Computed values

monoclinic AgCd$_{2}$InS$_{4}$ (Cm), bismuth replacing sulfur (BiS) (next to 1 Ag, 1 Cd and 2 In), substitution level 1/16 | hybrid DFT (HSE06) (remark: doubtful: the cell isn't fully relaxed) | computed widest gap near the Fermi level 0.387 eV | computed gap between filled and empty levels 0.000 eV
monoclinic ZrSe$_{3}$ (P2$_{1}$/m) | DFT (PBEsol) | density of states within about 0.4 eV of the Fermi level 0.139 states/eV per atom
rhombohedral In$_{3}$Se$_{4}$ (R-3m), hafnium replacing indium (HfIn) (6-fold site), substitution level 1/12 | rev-vdW-DF2 | density of states within about 0.4 eV of the Fermi level 0.337 states/eV per atom
rhombohedral In$_{3}$Ga$_{4}$P$_{3}$As$_{4}$ (R3m), neutral indium monovacancy (VIn) (next to 4 P), periodic cell with 42 atoms | r²SCAN+D3(BJ) (remark: doubtful: the moment doesn't fit the electron count, so bands are partly filled on this k-mesh) | net spin moment of the cell 2.111 μB | largest spin moment on one atom 0.447 μB
rhombohedral Sc$_{4}$AgCu$_{2}$Ga (R-3m), palladium replacing silver (PdAg), substitution level 1/4 | HSE12s | density of states within about 0.4 eV of the Fermi level 0.566 states/eV per atom
monoclinic ScZr$_{5}$N$_{6}$ (C2/m), oxygen replacing nitrogen (ON) (site 1 of 2), substitution level 1/18 | GAM | density of states within about 0.4 eV of the Fermi level 0.324 states/eV per atom
Zr3AlN (Cmcm), Pb substituting for Zr (14-fold site), 5.56% Pb | hybrid DFT (HSE06) | density of states within about 0.4 eV of the Fermi level 0.435 states/eV per atom
orthorhombic IrGaGe$_{2}$(001) slab (Cmcm), t$_{film}$ = 11.7 Å | hybrid DFT (HSE06) | density of states within about 0.2 eV of the Fermi level 0.277 states/eV per atom
rhombohedral Mg$_{4}$PdAu$_{2}$(0001) slab (R-3m), t$_{film}$ = 7.3 Å | DFT (LDA) (remark: doubtful) | density of states within about 0.2 eV of the Fermi level 0.413 states/eV per atom
cubic Ta$_{4}$CoRu$_{7}$Al$_{4}$ (P-43m) | DFT (r2SCAN) | net moment 0.1 μB per atom
orthorhombic LaNi$_{2}$Ga$_{5}$ (Immm) | DFT (r2SCAN) | density 7.470 g/cm³ | mean distance to the nearest neighbour 2.446 Å | lattice constant a 4.021 Å | lattice constant b 6.901 Å | lattice constant c 9.693 Å | mean distance from Ni to its 7 nearest neighbours 2.441 Å
tetragonal BaCa(100) slab (P4/nmm), t$_{film}$ = 9.3 Å | r²SCAN+SOC | density of states within about 0.2 eV of the Fermi level 1.394 states/eV per atom
PuPt5 (F-43m), Au substituting for Pt (6-fold site), 1 in 20 | DFT (LDA) (remark: not the ground state) | density of states within about 0.4 eV of the Fermi level 1.760 states/eV per atom | spin polarisation near the Fermi level 63.75 % | largest spin moment on one atom 4.398 μB
Zn2SnSiAs4 (I-4), Ga substituting for Si, 1 in 4 | DFT (r2SCAN) | lattice constant a 5.722 Å | lattice constant c 11.46 Å | mean distance from the doped site to its 4 nearest neighbours 2.446 Å | change in volume per atom 0.453 %
monoclinic Ba$_{2}$MnO$_{3}$ (C2/c) | PBEsol+DMFT (remark: not the ground state) | largest lasting moment of a d shell in the paramagnet 4.753 μB | largest instantaneous moment of a d shell 4.779 μB
TiRu$_{2}$Ge, (110)-oriented film, thickness: approx. 8 Å | DFT (PBEsol) | density of states within about 0.2 eV of the Fermi level 0.562 states/eV per atom